Compound & Case & Method & Remark & Result \\
\hline
a free-standing (010) film of 8 cation layers cut from polar orthorhombic (Pmn21) HfO2 & indexed on a 3.4 × 5.1 × 3.8 Å cell, bare & r2SCAN+rVV10 & not checked against measurements; it may have no barrier to the lower form; only metastable & mean bond length of O bound to 2 cations (at the surface) 1.98 Å; mean Bader charge of O bound to 2 cations (at the surface) -1.24 e; mean bond length of O bound to 4 cations (at the surface) 2.21 Å; mean Bader charge of O bound to 4 cations (at the surface) -1.35 e \\
vacuum-separated ZrO$_{2}$ (010) slab containing 6 cation layers and constructed from the monoclinic structure (space group P21/c) & biaxially strained by -3%, no adsorbates & r2SCAN+rVV10 & not checked against measurements & mean bond length of O bound to 2 cations (at the surface) 1.97 Å; mean Bader charge of O bound to 2 cations (at the surface) -1.23 e; mean bond length of O bound to 4 cations (at the surface) 2.21 Å; mean Bader charge of O bound to 4 cations (at the surface) -1.37 e \\
unsupported 7-cation-layer Hf$_{0.5}$Zr$_{0.5}$O$_{2}$ (201) slab cleaved from the antipolar Pbca phase & indices based on a 10.0 × 5.2 × 5.1 Å unit cell, layered Hf/Zr ordering, bare surfaces & r2SCAN+rVV10 & not checked against measurements & mean bond length of O bound to 2 cations (at the face with the higher vacuum level) 2.05 Å; mean Bader charge of O bound to 2 cations (at the face with the higher vacuum level) -1.32 e; mean bond length of O bound to 3 cations (at the face with the higher vacuum level) 2.13 Å; mean Bader charge of O bound to 3 cations (at the face with the higher vacuum level) -1.31 e \\
freestanding (110)-oriented film of TiO$_{2}$ in the α-PbO$_{2}$ structure (Pbcn, 2 cation layers thick) & indices in the a, b, c = 4.5, 5.5, 4.9 Å setting, adsorbate-free & r2SCAN+rVV10 & not checked against measurements & mean bond length of O bound to 2 cations (at the surface) 1.82 Å; mean Bader charge of O bound to 2 cations (at the surface) -1.03 e; mean bond length of O bound to 3 cations (at the surface) 1.95 Å; mean Bader charge of O bound to 3 cations (at the surface) -1.21 e \\